First-principles data

Cu₂Gd₂O₅ [Pbam] | r2SCAN meta-GGA | theoretical band gap: 1.12 eV